DFT results

- amorphous InGaZnO4 generated with a cooling rate of 270 K/ps, O atom (bonded to 1 Ga and 3 Zn; 3.24 Å from the defect) at an O vacancy (charge 0; the missing O was bonded to 2 In and 2 Zn; nearest metals Zn at 1.7 Å, In at 1.9 Å, In at 2.1 Å, Zn at 2.6 Å and Zn at 3.2 Å): DFT-r2SCAN (remark: such values missed their lab check; a learned potential made the glass) oxygen-17 quadrupolar coupling C_Q 2.61 MHz, asymmetry parameter η of the electric field gradient tensor 0.50